At the PBE0-D3(BJ) level, gaseous Ge(mmp)2 (mmp: 1-methoxy-2-methyl-2-propoxo) shows a shortest Ge-O distance (centre to ligand) of 1.854 Å, a longest Ge-O distance (centre to ligand) of 2.357 Å, an intrinsic atomic orbital charge on the central Ge of 0.76 e and a Bader charge on the central Ge of 1.32 e.
At the ωB97X-D3(BJ) level, gaseous GeO(OH)⁺ (singlet, cation of: hydroxooxogermanium) shows a shortest Ge-O distance (center to ligand) of 1.590 Å, a longest Ge-O distance (center to ligand) of 1.672 Å and a O-Ge-O angle of 173 degrees.
According to ωB97X-D3(BJ), gaseous Ge(OAc)2⁺ (doublet, cation of: bis(acetato)germanium) has a shortest Ge-O distance (center to ligand) of 1.883 Å, a longest Ge-O distance (center to ligand) of 1.985 Å, a smallest O-Ge-O angle of 68 degrees and a largest O-Ge-O angle of 156 degrees.